* atomic C adsorbed on Rh(111) precovered with 3.0 I per nm², 1.01 nm² cell: rev-vdW-DF2 net Bader charge on the adsorbate -0.41 e, work function change on adsorption 0.06 eV, highest harmonic wavenumber of the adsorbate 559 cm-1
* hexagonal Laves phase HfAl2: rev-vdW-DF2 volume 17.1 Å³/atom